DFT results

PBEsol+D3 gives KAgO$_{2}$ (potassium silver oxide) (C2/m) (remark: doubtful: it relaxed to a cell whose proportions differ from the given one's by over 8%) a bulk modulus of 52 GPa. HSE gives Sn$_{5}$SSe$_{4}$ (I4/mmm) a bulk modulus of 53 GPa. MACE-MPA-0 (machine-learned potential) predicts that intermetallic Mo$_{5}$WPt$_{2}$ (C2/m) has a bulk modulus of 211 GPa. PET-MAD-S 1.6 (machine-learned potential) predicts that intermetallic Ag$_{4}$Hg (Immm) has a bulk modulus of 82 GPa. GGA-PBEsol gives intermetallic SrMgZnAl$_{2}$ (Imm2) a bulk modulus of 51 GPa. SevenNet-0+D3(BJ) (machine-learned potential) predicts that RbGaGe (rubidium gallium germanide) (P6$_{3}$/mmc) has a bulk modulus of 28 GPa. SevenNet-l3i5 (machine-learned potential) gives Ta$_{4}$NbN$_{5}$ (tantalum niobium nitride) (P$\bar{6}$m2) a bulk modulus of 332 GPa. PET-OMAD-S (machine-learned potential) predicts that CaMg$_{2}$NP (P4/mmm) has a bulk modulus of 82 GPa. SG4 predicts that intermetallic Mg$_{5}$PdZn (P4/mmm) has a bulk modulus of 52 GPa. GGA-PBEsol gives intermetallic Ba$_{2}$ZnCuAl$_{6}$ (R$\bar{3}$m) a bulk modulus of 52 GPa. GGA-PBEsol gives BiScO$_{2}$S (P4mm) a bulk modulus of 101 GPa. GGA-PBEsol predicts that Mg6CdO7 (I4/mmm) has a bulk modulus of 155 GPa. GGA-PBEsol predicts that intermetallic NiPt$_{2}$Ag$_{3}$Bi$_{6}$ (R$\bar{3}$) has a bulk modulus of 86 GPa. rVV10 gives ZrTi$_{3}$S$_{8}$ (zirconium titanium sulfide) (R$\bar{3}$m) a bulk modulus of 39 GPa. r²SCAN predicts that TiVRu$_{2}$Si$_{4}$ (titanium vanadium ruthenium silicide) (P4/mmm) has a bulk modulus of 206 GPa. r²SCAN gives L12 YTl$_{3}$ a bulk modulus of 54 GPa. GGA-PBEsol predicts that ScZrO (scandium zirconium oxide) (P4/nmm) has a bulk modulus of 137 GPa. PET-MAD-S 1.6 (machine-learned potential) predicts that LaAgZnAl2 (Imm2) has a bulk modulus of 78 GPa. GGA-PBEsol predicts that YAgSe$_{2}$ (yttrium silver selenide) (Pmm2) has a bulk modulus of 57 GPa. PET-OMat-S (machine-learned potential) predicts that Cu$_{4}$SiGeS$_{6}$ (Cm) has a bulk modulus of 74 GPa. MACE-MPA-0 (machine-learned potential) gives intermetallic Nb$_{3}$Mo$_{3}$PtAl (R3) a bulk modulus of 200 GPa. PET-OMat-S (machine-learned potential) predicts that Mg6AuAg (I4/mmm) has a bulk modulus of 46 GPa. HSE predicts that MgY2Cu (P4/mmm) has a bulk modulus of 51 GPa. GGA-PBEsol gives Ti4Ru4C3N (I4mm) a bulk modulus of 279 GPa.